r²SCAN+rVV10 gives a t-HfO<sub>2</sub> (101) slab in vacuum (P42/nmc, 5 cation layers) (indices referred to a 3.6 × 3.6 × 5.2 Å cell, in-plane lattice parameters optimized, as-cut areas used, clean surfaces) (remark: not checked against measurements; the film left that phase as it relaxed, and what it became depends on the search) a surface excess energy per unit area relative to the parent crystal, averaged over both sides of 1.101 J m⁻², an energy measured from that of the bulk P21/c monoclinic structure of 434.9 meV per cation and an abs(E<sub>vac</sub>(top face) − E<sub>vac</sub>(bottom face)) of 0.01 eV. PBEsol on r²SCAN+rVV10 geometries gives a free-standing (101) slab of polar orthorhombic (Pca21) ZrO<sub>2</sub> with 8 cation layers (polar along c, each face carrying 4 H<sub>2</sub>O per 37 Å² surface cell) (remark: not checked against measurements; includes the effect of the field from its faces' net charge; it may have no barrier to the lower form; only metastable) a slab energy in excess of the bulk crystal and free H<sub>2</sub>O at 0 K, divided by the total area of both surfaces of -0.418 J m⁻² and an energy measured from the monoclinic (P21/c) bulk and a reservoir of free H<sub>2</sub>O at 0 K of -68.6 meV per cation.